At the rSCAN level, trigonal FePtSe (space group P-3m1, no. 164) shows a magnetization M of 0.95 μB per atom.
According to DFT (PBEsol), monoclinic Mn2Ni3PtRu2 (space group C2/m, no. 12) has a volumetric mass density of 11.55 g/cm³, a mean distance to the closest neighbouring atom of 2.560 angstrom, a length of lattice vector a of 8.994 angstrom, a unit cell dimension b of 5.132 angstrom, a unit-cell edge length c of 5.121 angstrom and a conventional-cell β of 123.8 °.
According to N12, trigonal Pt2S5SeTi (space group P3m1, no. 156) has a density of states N(E) averaged over approximately EF ± 0.2 eV of 0.112 states/eV per atom.
According to HSE06 hybrid DFT, Al5P2As3 (space group I-4m2) (at 4 GPa) has a threshold energy for strong absorption (10 per micrometer) of 4.149 eV, a R(589 nm) of 23.48 %, a RI at 589 nm of 2.880, a k (589 nm) of 0.000, a RI at 193 nm of 2.194 and a k (193 nm) of 3.002.
According to HSE06+D3(BJ), rhombohedral BaIPb (space group R-3m, no. 166) has an atomic volume of 41.1 A^3/atom.
At the MACE-MPA-0 (machine-learned potential) level, tetragonal AlCu5Hg2 (space group I4/mmm, no. 139) shows an atomic volume of 14.7 A^3/atom.
At the r2SCAN meta-GGA level, orthorhombic GaIn5P4Sb2 (space group Pmm2, no. 25) ((010)-plane biaxial strain: +1.6%, cell clamped out of plane) shows a mean distance to the closest neighbouring atom of 2.621 angstrom, a d_min(P–first shell) of 2.479 angstrom and a d_max from P to its first coordination shell of 2.614 angstrom.
According to r2SCAN meta-GGA, cubic La3Li3Sb4 (space group I-43d, no. 220) has an electron effective mass m* of 0.36 m_0.